Calculated properties

compound, symmetry, system, functional, remark, result
bare Mo(110), -, "reaction MoCp2H2 → MoH(C5H5)2* + H* (MoCp2H2 = bis(cyclopentadienyl)dihydridomolybdenum) at a full inhibitor layer of acetic acid (bound by AcOH → C2H3O* + O* + ½ H2; 3.9 per nm²), 1.54 nm² cell", r²SCAN+rVV10, a spectator ligand has slipped on or left its metal, Bader charge of the reacting H atom at the transition state -0.43 e
short-circuited SrRuO3/BaTiO3/SrRuO3 (001) capacitor with a tetragonal P4mm film and RuO2-terminated electrodes, -, "17 cation planes thick, ending in BaO, cubic perovskite SrRuO3 strained to fit the film, abrupt single-domain model, with Sr in place of all the outermost cations at its top interface, at the top electrode", TASK on r²SCAN+rVV10 geometries, the same calculation in r2SCAN+rVV10 missed its lab check; sensitive to spin; includes any change in the interface's bonding, Φn(P away from electrode) − Φn(P toward electrode) 0.89 eV
wolfram, "Im-3m, #229", "(4 3 -1) free surface, unreconstructed (110) vicinal", RPBE on rescaled PBEsol geometries, not checked against measurements, specific surface energy 3.31 J m-2
"a-InGaZnO4 (low density, 5.24 g/cc)", -, "Zn atom (bonded to 4 O; 3.73 Å from the defect) at an O vacancy (charge 0; the missing O was bonded to 1 In, 1 Ga and 2 Zn; nearest metals Ga at 1.5 Å, In at 1.9 Å, Zn at 2.4 Å, Zn at 2.5 Å and Zn at 3.6 Å)", DFT (r2SCAN), not checked against measurements; a learned potential made the glass; with the core hole its sign may differ, "initial-state Zn 1s binding energy relative to the average for zinc in the defect-free film 0.24 eV; Zn 1s binding energy shift in the initial-state approximation, relative to the same atom without the defect -0.05 eV"
the reaction CNH* → CN* + H* on Si-terminated C54-TiSi2(111), -, -, rev-vdW-DF2, this method missed its lab check; the surface itself rearranges, activation energy (Ea) relative to the adsorbed reactant state 1.04 eV
OH-terminated amorphous SiO2 (4.1 OH nm⁻²), -, "reaction O-H* + HfCp(NMe2)3 → O-Hf(C5H5)(NMe2)2* + HNMe2 (HfCp(NMe2)3 = (cyclopentadienyl)tris(dimethylamido)hafnium) at a full inhibitor layer of (dimethylamino)trimethylsilane (bound by SiMe3(NMe2) + H* → SiC3H9* + C2H7N; 2.8 per nm²), 10 Pa gas pressure, 1.45 nm² cell", transition-state theory on rev-vdW-DF2//r²SCAN+rVV10, "not checked against measurements; a spectator ligand has slipped on or left its metal; from a constrained structure, not a true saddle; one patch of a glass that a learned potential made; the slab has a lower form; with estimated vibrations", "log10 kr (reverse reaction, kr in s⁻¹) at 250 °C 8.6"
the reaction Al(CH3CH(CH2)CH3)Cl2* → Al(CH3CH(CH2)CH3)Cl* + Cl* on Al-terminated RuAl(100), -, -, r²SCAN+rVV10//rev-vdW-DF2, the same calculation in rev-vdW-DF2 missed its lab check; the top lies below the separated reactants or products, activation energy (Ea) relative to the adsorbed reactant state 0.62 eV; transition-state energy relative to the gas-phase reactant -1.83 eV
gas-phase dissociative ionization e⁻ + MoCl5(NMe3) → MoCl4(NMe3) + Cl⁺ + 2 e⁻, -, -, B2GP-PLYP-D3(BJ)//ωB97X-D3(BJ), not checked against measurements, thermodynamic threshold energy at 0 K 14.64 eV